With transition-state theory on rev-vdW-DF2//r²SCAN+rVV10 (no better than guessing on published processes), we obtain for the initial uptake of bis(ethylcyclopentadienyl)ruthenium after the inhibitor 1,2-ethanedithiol (100 Pa; a layer with a one-molecule gap in each cell wherever it stays) on Ru(0001) (bare) versus SiOCH, represented by methylated amorphous SiO2 with 2.8 Si–CH3 and 1.4 OH per nm² (P_prec = 10 Pa) (remark: this method missed its lab check on sticking probabilities; first steps on ideal surfaces, not a film's selectivity; one patch of a glass that a learned potential made; the slab may have a lower form; this approach missed its lab check on selectivity; uptake on Ru(0001) may be too high; uptake on SiOCH may be too high) a decadic logarithm of the uptake rate ratio r(Ru(0001))/r(SiOCH) at 250 °C of 17.7 and a decadic logarithm of the uptake rate ratio r(Ru(0001))/r(SiOCH) at 350 °C of 14.6.